SOGGA gives the (100) surface of BaZn2Bi2 (I4/mmm) (7.5 Å film) (remark: doubtful: it includes the strain energy of another functional's geometry) a surface energy of 0.52 J/m².
HSE predicts that the (100) surface of AlGa2N2P (Imm2) (film thickness 10.2 Å) has a surface energy of 0.96 J/m².
HSE12 predicts that the (100) surface of CuGa3Gd (I4mm) (film thickness 8.2 Å) (remark: doubtful: it includes the strain energy of another functional's geometry) has a surface energy of 1.18 J/m².
r²SCAN gives the (100) surface of CaN6Y3Zr2 (C2/m) (film thickness 7.1 Å) a surface energy of 1.40 J/m².
EAM (force field) predicts that the (100) surface of Pd3W (Pmmn) (film thickness 4.5 Å) has a surface energy of 1.40 J/m².
PET-MAD-S 1.6 (machine-learned potential) gives the (0001) surface of Ga2Pt2ScZn2 (R-3m) (film thickness 6.9 Å) a surface energy of 1.28 J/m².
HSE predicts that the (100) surface of BLaS3 (P2_1/m) (film thickness 20.1 Å) has a surface energy of 0.19 J/m².
r²SCAN predicts that the (100) surface of FeCo3Ni2 (C2/m) (10.4 Å film) (remark: doubtful: it includes the strain energy of another functional's geometry) has a surface energy of 2.51 J/m².